DFT results

According to r²SCAN with HSE06 band edges, a vacancy on the nitrogen sublattice in monoclinic Hf3N4 (space group C2/m) (Wyckoff site 4i, x = 0.15, y = 0, z = 0.34) (remark: further charges may be stable) has a ZPL energy for hole capture by the +2 charge state of 1.23 eV, a relaxation energy E_rel (hole capture, initial charge +2) of 0.49 eV, a mean phonon energy ħω for hole capture at q = +2 of 47 meV, a lower limit of the Huang-Rhys parameter for hole capture at q = +2 of 10.4, a ΔE_b (classical, nonradiative hole capture, q = +2) of 0.27 eV and a luminescence band maximum for radiative capture of a hole by the defect with charge +2 of 0.73 eV.
According to r²SCAN+rVV10, a (20-1)-oriented monoclinic Zr5Te8 surface (space group C2/m) (top layer Zr, then 4 Te and, on the other side, top layer 4 Te, then Zr) has a mean specific surface energy of 0.64 J/m^2 and a mean tensile surface stress τ (in-plane average) of -0.2 N/m.
At the HSE06 hybrid DFT level, a (100)-oriented triclinic C22H34Co2N2O20 surface (space group P-1) (top layer O (out of CO), then half a layer of H, CO, O, half a layer of H, H, C (out of CO) and C, from the bulk band edges) shows a valence band maximum below the vacuum level of 6.99 eV.
At the r2SCAN meta-GGA level, a (100)-oriented cubic MgO2 surface (space group Pa-3) (top layer O, then Mg) shows an O surface-atom displacement along the outward normal, referenced to the slab center of -0.02 Å.
According to r2SCAN meta-GGA, a (110)-oriented orthorhombic GaO surface (space group Imm2) (top layer O, then Ga) has an O surface-atom displacement along the outward normal, referenced to the slab center of -0.05 Å.
At the r²SCAN with HSE06 band edges level, a vacancy on the lead sublattice in marrite (AgPbAsS3) (defect formation energy minimized over growth conditions) (remark: further charges may be stable) shows a formation energy E_f of the defect with charge +2 for a Fermi level at the top of the valence band of 0.07 eV, a formation energy E_f of the defect with charge 0 for a Fermi level at the top of the valence band of 1.20 eV and a formation energy E_f of the defect with charge -2 for a Fermi level at the top of the valence band of 2.17 eV.
According to r²SCAN with HSE06 band edges, a gallium-for-carbon substitution in orthorhombic Si2(CN2)N2 (space group Aea2) (remark: further charges may be stable) has a (0/-1) level relative to the valence band maximum of 2.15 eV and a (0/-1) level's depth below the conduction band minimum of 3.62 eV.
At the HSE06 hybrid DFT level, a beryllium-for-silicon substitution in α-Si3N4 (6c (0.09, 0.83, 0.29)) (remark: further charges may be stable) shows a zero-phonon line (ZPL) for electron capture at q = -1 of 4.49 eV, a reorganization energy for electron capture by the q = -1 defect of 0.94 eV, a mean energy of the phonons coupled to electron capture by a center of charge -1 of 94 meV, a lower bound on the Huang–Rhys factor S for electron capture in charge state -1 of 10.0, a classical barrier for nonradiative electron capture in the -1 charge state of 3.35 eV and a luminescence band maximum for radiative capture of an electron by the defect with charge -1 of 3.55 eV.